Computed values

AlBNP(112̄0) surface (P3m1, #156) (thickness t = 9.5 Å) was studied in PET-OMat-S (machine-learned potential), where its surface energy σ equals 1.2 J/m². Substitutional Ge on the Bi site (Ge_{Bi}) in tetragonal scheelite bismuth vanadium tetraoxide (substitution level 1/4) was studied in r²SCAN+rVV10, where its substitutional energy equals 1.9 eV. Within PET-OMat-S (machine-learned potential), Pt₂Ni₃(100) surface (C2/m, #12) (thickness t = 11.2 Å) is found to have a surface energy σ of 2.4 J/m². RuPtGeSi(100) surface (P2₁, #4) (thickness t = 9.6 Å) was studied in DFT-r2SCAN, where its average nearest-neighbor distance equals 2.479 Å, its vertical distance between the film's topmost and bottommost nuclei equals 7.878 Å and its shortest interatomic distance equals 2.433 Å. Within DFT-PBEsol, substitutional Co on the Fe site (Co_{Fe}) in monoclinic ferric orthophosphate (substitution level 1/4) is found to have a lattice constant a of 5.543 Å, a b of 7.505 Å, a unit-cell parameter c of 9.246 Å, a doped-site bond distance d_avg, averaged over the 5 nearest neighbours of 1.935 Å and a change in cell volume per atom of 0.013 %. Al₆InGeP₆As₂ (P1, #1) (dopants far apart) was studied in DFT-PBE, where its lattice constant a equals 7.966 Å, its b equals 8.009 Å, its unit-cell parameter c equals 11.87 Å and its shortest Ge–Ge distance equals 6.771 Å. Within DFT-PBEsol, Ga₂Ta₃(100) surface (P4/mbm, #127) (thickness t = 3.4 Å) is found to have an electronic DOS in a window of about ±0.2 eV centered on the Fermi energy of 0.991 states/eV per atom. HfPtS4 (P2/m) was studied in PBE+D3(BJ), where its mean atomic volume equals 20 Å3/atom. In8SeS7 (Cm) was studied in PBEsol+D3, where its electron effective mass m* equals 0.20 m_0. Within DFT-PBE, Si₃CGe₂(100) surface (I4̄m2, #119) (thickness t = 3.6 Å) is found to have a VBM depth below vacuum of 4.3 eV. Within r²SCAN+D3(BJ), Al₅GaAs₄Sb₂ (Cm, #8) is found to have an electron effective mass m* of 0.35 m_0. Within DFT-PBE, a neutral N vacancy (V_{N}) (next to 2 Cr and 4 Ti) in TiCrN₂ (P4/mmm, #123) (supercell of 32 atoms) is found to have an electronic DOS in a window of about ±0.4 eV centered on the Fermi energy of 0.446 states/eV per atom, a spin polarisation near the Fermi level of 11.92 %, a total magnetic moment per cell of 20.32 Bohr magnetons and a maximum atom-resolved spin moment of 2.187 Bohr magnetons.